crystal	space group	method	elastic stiffness c44 [GPa]	Poisson's ratio (Voigt–Reuss–Hill average)	aggregate compressional wave velocity V_P [km/s]	S-wave velocity of the polycrystalline material [km/s]	Debye temperature from elastic constants [K]
Nb2V3Al	P63/mmc	PET-MAD-S 1.6 (machine-learned potential)	62.42	0.341	5.769	2.834	380.3
Ga4Rh5Ta	P4/mmm	MACE-MPA-0 (machine-learned potential)	78.78	0.348	5.015	2.419	333.0
Hf6In2N	P-3m1	PET-OMAD-S (machine-learned potential)	53.00	0.304	3.839	2.038	254.1
Al3PdTa2	P6_3/mmc	PET-OMAD-S (machine-learned potential)	93.41	0.252	5.476	3.154	420.2